Simulation summary

Bi2CrS4 [Pm]
functional: r2SCAN+rVV10
remark: the magnetic order is undecided
total magnetic moment per atom: 0.14 μB/atom

Ga2GeO5 [P2/m]
functional: r²SCAN
total magnetic moment per atom: 0.00 μB/atom

Al2WTe4 [P422]
functional: r2SCAN+rVV10
total magnetic moment per atom: 0.00 μB/atom

Zn3O2 [Cm]
functional: r²SCAN
total magnetic moment per atom: 0.00 μB/atom

indium manganite (MnInO3) [R3m]
functional: r²SCAN
remark: the magnetic order is undecided
total magnetic moment per atom: 0.00 μB/atom

Mg3NiSb [P6_3/m]
functional: r2SCAN+rVV10
remark: the magnetic order is undecided
total magnetic moment per atom: 0.00 μB/atom

GaV2O4 [Cm]
functional: r2SCAN+U
total magnetic moment per atom: 0.00 μB/atom

BaMnSbSe4 [C2/m]
functional: r²SCAN
total magnetic moment per atom: 0.00 μB/atom